[r2SCAN+rVV10] a single Bi adatom on Cu(100): closest Cu separation at the diffusion saddle point (lowest-barrier hop) = 2.50 angstrom, Δz from the clean surface's topmost atom, at the saddle point of the hop with the lowest activation energy = 2.03 angstrom, Bader charge at the saddle point for the most favorable hop = 0.09 e, absolute Hirshfeld spin moment of the adatom at the saddle point of the easiest hop = 0.00 Bohr magnetons